First-principles data

chalcopyrite MgGeAs2, Ru at the Ge position, 1 in 8 by r2SCAN => substitutional energy 1.2 eV